hexagonal ordered SrHgP<sub>0.5</sub>As<sub>0.5</sub> [P-6m2] | rSCAN (remark: doubtful: it includes the strain energy of another functional's geometry) | heat of formation: -0.64 eV per atom
rhombohedral Al<sub>3</sub>B<sub>2</sub>As<sub>4</sub>Sb [R3m] | r2SCAN meta-GGA | average volume per atom: 20.4 Å³/atom
orthorhombic Sn<sub>3</sub>PbSe<sub>2</sub>Te<sub>2</sub> [Fmm2] | optB86b-vdW | computed energy band gap: 0.00 eV
tetragonal BeHg<sub>4</sub>S<sub>5</sub> [I-4] | DFT (PBEsol) (remark: doubtful: the gap is so narrow that the bands may be inverted) | reciprocal of the direction-averaged inverse hole effective mass: 0.121 m0
tetragonal CaMg<sub>2</sub>Ag<sub>3</sub> [P4/mmm] | HSE06 hybrid DFT | lowest Γ-point phonon frequency excluding acoustic modes (imaginary reported as negative): 66.64 cm^-1
theta-alumina, -2% biaxial strain in the (001) plane | DFT (PBEsol) | low-frequency dielectric constant: 8.8; vs experimental value: unstrained Al2O3 (R-3c): static permittivity = 9 (ceramic, 95% density)
tetragonal ZrIr<sub>2</sub>Zn [P4/mmm] | r²SCAN+SOC | average volume per atom: 15.5 Å³/atom
tetragonal MgSc<sub>2</sub>GeN<sub>4</sub> [I-42m] | PET-OMat-S+D3(BJ) (machine-learned potential) | heat of formation: -1.19 eV per atom